Simulation summary

chlorine substituting for oxygen in amorphous indium gallium zinc oxide (In:Ga:Zn = 1:1:4) | HISS (remark: a learned potential made the glass; not checked against measurements; a lower hop is often missed; one hop doesn't show how mobile it is) | σ_site of the lowest single-jump barrier for Cl migration, charge +1 0.55 eV
a-Ga-Zn-O (cation ratio Ga:Zn = 5:1), O atom (bonded to 2 Ga and 1 Zn; 2.56 Å from the defect) at an O vacancy with one H 2.2 Å away (charge -1; as H on metal; the missing O was bonded to 2 Ga and 1 Zn; the metals nearest to the vacant site are Ga at 1.6 Å, Ga at 1.7 Å, Zn at 2.4 Å, Ga at 3.0 Å and Ga at 3.1 Å) | HSE06 on r2SCAN geometries (remark: such values missed their lab check; a learned potential made the glass; metals trap two of the electrons; the sign means little, as η is near 1) | NQCC C_Q for ¹⁷O 4.17 MHz
aqueous ring-opening hydrolysis of SiF2NH(SiH2NH) (a cluster representing silicon nitride) via H3PO4-assisted Si–N cleavage at SiF2-NH, 3 extra explicit H2O, [etchant] = 1 M, associative pathway | ωB97M-V/SMD//B3LYP-D4 (remark: this method missed its lab check; in ωB97M-V/SMD it lies below a neighboring minimum, so is no barrier from that side) | Gibbs free energy of the fourth transition state (H transfer) relative to the separated reactants at 25 °C -33.3 kJ mol⁻¹
reduced-density amorphous InGaZnO4 (ρ = 5.53 g cm⁻³), O atom (bonded to 1 In and 2 Ga; 3.74 Å from the defect) at interstitial H (charge +1; as a hydroxyl; nearest metals Ga at 2.3 Å, Zn at 2.4 Å, Zn at 2.5 Å, Zn at 2.5 Å and Ga at 2.9 Å) | LAK on r2SCAN geometries (remark: such values missed their lab check; a learned potential made the glass) | NQCC C_Q for ¹⁷O 4.74 MHz